Crystal  Case  Functional  Remark  Result
bare Ru(0001)  reaction Ru(tmm)(CO)3 → Ru(tmm)(CO)2* + CO* (Ru(tmm)(CO)3 = tricarbonyl(trimethylenemethane)ruthenium) at a full inhibitor layer of ethanethiol (bound by EtSH → C2H5S* + ½ H2; 6.3 per nm²), less one molecule per cell,, 1.57 nm² cell, gas at 10 Pa  transition-state theory on rev-vdW-DF2//r²SCAN+rVV10  not checked against measurements; a spectator ligand has slipped on or left its metal; from a constrained structure, not a true saddle; the inhibitors move aside, over an unknown barrier; the top may be a constrained point on the way into the layer; with estimated vibrations  log10 of the reverse rate constant in s⁻¹ at 250 °C 0.3
a-Al2O3 (7.2 OH/nm²)  reaction [C2H5S2]* + MoO2Cl2 → Cl* + [C2H5S2]MoO2Cl at a full inhibitor layer of 1,2-ethanedithiol (bound by ethanedithiol + OH* → C2H5S2* + H2O; 2.7 per nm²), supercell area 1.11 nm², p_gas = 10 Pa  transition-state theory on HSE06-D3(BJ)//r²SCAN+rVV10  not checked against measurements; an unconfirmed saddle; in the adsorbed product the ligand only bridges to the surface; one patch of a glass that a learned potential made; the slab has a lower form; with estimated vibrations  log10 of the reverse rate constant in s⁻¹ at 400 °C 6.7
clean TiN(100)  reaction RuO4 → RuO3* + O* at a full inhibitor layer of butylphosphonic acid (bound by BuPO3H2 → PC4H10O3* + ½ H2; 5.6 per nm²), less one molecule per cell,, supercell area 1.78 nm², p_gas = 10 Pa  transition-state theory on optB88-vdW//r²SCAN+rVV10  not checked against measurements; a surface atom is drawn up, over an unknown barrier; from a constrained structure, not a true saddle; its electronic state is in doubt; with estimated vibrations  log10 of the reverse rate constant in s⁻¹ at 250 °C 5.5; log10 of the reactive uptake coefficient at 250 °C 0.0
bare Mo(110) surface  reaction Mo(C6H6)2 → C12H11Mo* + H* (by C-H scission) at a full inhibitor layer of acetic acid (bound by AcOH → C2H3O* + O* + ½ H2; 3.9 per nm²), less one molecule per cell,, supercell area 1.54 nm², p_gas = 10 Pa  transition-state theory on rev-vdW-DF2//r²SCAN+rVV10  not checked against measurements; a spectator ligand has slipped on or left its metal; an unconfirmed saddle; the inhibitors move aside, over an unknown barrier; with estimated vibrations  log10 of the reverse rate constant in s⁻¹ at 250 °C 7.7
bare W(110) surface  reaction MoF6 → MoF5* + F* at a full inhibitor layer of acetic acid (bound by AcOH → C2H3O2* + ½ H2; 7.4 per nm²), less one molecule per cell,, supercell area 1.48 nm², p_gas = 10 Pa  transition-state theory on rev-vdW-DF2//r²SCAN+rVV10  not checked against measurements; a product has no bond to the surface, and might desorb; each molecule is taken to wait as the bound ion; with estimated vibrations  log10 of the reverse rate constant in s⁻¹ at 400 °C 0.8
clean TiSi2(001) with the C54 structure  reaction Ru(tmm)(CO)3 → Ru(tmm)(CO)2* + CO* (Ru(tmm)(CO)3 = tricarbonyl(trimethylenemethane)ruthenium) at a full inhibitor layer of acetylacetone (enol) (bound by Hacac → C5H7O2* + H*; 2.6 per nm²), less one molecule per cell,, supercell area 1.57 nm², p_gas = 10 Pa  transition-state theory on optB88-vdW//r²SCAN+rVV10  not checked against measurements; from a constrained structure, not a true saddle; other bonds change too; the inhibitors move aside, over an unknown barrier; the slab has a lower form; with estimated vibrations  log10 of the reverse rate constant in s⁻¹ at 250 °C 6.1
bare NiSi(010) slab cut from the Pnma cell with b as its shortest edge  reaction BuSH → SBu* + H* (by S-H scission; BuSH = butanethiol), supercell area 1.13 nm², p_gas = 10 Pa  transition-state theory on rev-vdW-DF2//r²SCAN+rVV10  this method missed its lab check on sticking probabilities; the slab has a lower form  log10 of the reverse rate constant in s⁻¹ at 250 °C 3.7; log10 of the reactive uptake coefficient at 250 °C 0.0
a-HfO2 (6.7 OH/nm²)  reaction aniline → aniline* (which only swaps a proton with the surface), supercell area 1.19 nm², p_gas = 10 Pa  transition-state theory on ωB97M-V//r²SCAN+rVV10  r2SCAN+rVV10 missed its lab check on sticking probabilities; one patch of a glass that a learned potential made; other bonds change too; the saddle may be that of another motion; the step only swaps a proton, and leaves the molecule whole; with estimated vibrations  log10 of the reverse rate constant in s⁻¹ at 250 °C 1.3
hydroxylated monoclinic ZrO2(-111), with 4.5 bridging OH per nm²  reaction MoCl5 → MoCl4* + Cl* at a full inhibitor layer of bis(dimethylamino)dimethylsilane (bound by SiMe2(NMe2)2 + H* → SiC4H12N* + C2H7N; 2.3 per nm²), less one molecule per cell,, 1.33 nm² cell, gas at 10 Pa  transition-state theory on r²SCAN+rVV10  not checked against measurements; from a constrained structure, not a true saddle; in the adsorbed product the ligand only bridges to the surface; other bonds change too; with estimated vibrations  log10 of the reverse rate constant in s⁻¹ at 400 °C 7.9
Cu2O(100) with a bridging OH density of 5.6 nm⁻², as a model of the native oxide on Cu  reaction O-H* + MoCl5 → O-MoCl4* + HCl, supercell area 1.43 nm², p_gas = 10 Pa  transition-state theory on HSE06-D3(BJ)//r²SCAN+rVV10  r2SCAN+rVV10 missed its lab check on sticking probabilities; a lower path may exist; its electronic state is in doubt  log10 of the reverse rate constant in s⁻¹ at 250 °C 6.7; log10 of the reactive uptake coefficient at 250 °C 0.0
bare Cu(111) surface  reaction Hf(MeCp)2Me(OMe) → Hf(MeCp)2(OMe)* + Me* (Hf(MeCp)2Me(OMe) = methoxo(methyl)bis(methylcyclopentadienyl)hafnium) at a full inhibitor layer of butanethiol (bound by BuSH → C4H9S* + ½ H2; 6.1 per nm²), less one molecule per cell,, supercell area 1.48 nm², p_gas = 10 Pa  transition-state theory on optB88-vdW//r²SCAN+rVV10  not checked against measurements; a lower path may exist; a product has no bond to the surface, and might desorb; a surface atom is drawn up, over an unknown barrier; an unconfirmed saddle; with estimated vibrations  log10 of the reverse rate constant in s⁻¹ at 250 °C 1.7
wurtzite CoO(0001) with 5.7 bridging OH per nm² (a model of native cobalt oxide)  reaction [C2H3O2]* + MoCl5 → Cl* + [C2H3O2]MoCl4* at a full inhibitor layer of acetic acid (bound by AcOH + OH* → C2H3O2* + H2O; 5.7 per nm²), supercell area 1.40 nm², p_gas = 10 Pa  transition-state theory on optB88-vdW//r²SCAN+rVV10  not checked against measurements; from a constrained structure, not a true saddle; its electronic state is in doubt; other bonds change too; this method nearly closes the oxide's gap; with estimated vibrations  log10 of the reverse rate constant in s⁻¹ at 400 °C 8.7
amorphous SiO2 with 4.1 OH per nm²  reaction O-H* + Hf(NEtMe)4 → O-Hf(NEtMe)3* + HNEtMe (Hf(NEtMe)4 = tetrakis(ethylmethylamido)hafnium) at a full inhibitor layer of trimethoxy(propyl)silane (bound by Si(nPr)(OMe)3 + H* → SiC5H13O2* + CH4O; 2.8 per nm²), less one molecule per cell,, 1.45 nm² cell, gas at 10 Pa  transition-state theory on ωB97M-V//r²SCAN+rVV10  not checked against measurements; from a constrained structure, not a true saddle; one patch of a glass that a learned potential made; the slab has a lower form; with estimated vibrations  log10 of the reverse rate constant in s⁻¹ at 250 °C 3.3; log10 of the reactive uptake coefficient at 250 °C -2.2
amorphous Si3N4 with 4.3 NH2 and 4.3 NH per 100 Å² of surface  reaction N-H* + Ru(EtCp)2 → N-Ru(EtCp)* + EtCpH (Ru(EtCp)2 = bis(ethylcyclopentadienyl)ruthenium) at a full inhibitor layer of 2,2,6,6-tetramethyl-3,5-heptanedione (enol) (bound by Hthd + NH2* → C11H19O2* + NH3; 1.7 per nm²), less one molecule per cell,, supercell area 1.16 nm², p_gas = 10 Pa  transition-state theory on ωB97M-V//r²SCAN+rVV10  not checked against measurements; its edge-sharing tetrahedra may be unusually reactive; one patch of a glass that a learned potential made; the reference layer relaxed to a lower form; the slab has a lower form; with estimated vibrations  log10 of the reverse rate constant in s⁻¹ at 250 °C 5.7; Arrhenius desorption energy E_des of the gaseous product, T = 250 °C 1.61 eV; decadic logarithm of the rate constant for release of the gaseous product from the surface in s⁻¹ at 250 °C 2.9
amorphous WO3 with an OH density of 4.1 nm⁻², as a model of native W oxide  reaction O-H* + SiMe2(NMe2)2 → O-SiMe2(NMe2)* + HNMe2 (with further changes of bonds; SiMe2(NMe2)2 = bis(dimethylamino)dimethylsilane), supercell area 1.46 nm², p_gas = 10 Pa  transition-state theory on r²SCAN+rVV10  this method missed its lab check on sticking probabilities; a lower path may exist; one patch of a glass that a learned potential made; other bonds change too; the saddle may be that of another motion  log10 of the reverse rate constant in s⁻¹ at 250 °C 3.4; log10 of the reactive uptake coefficient at 250 °C 0.0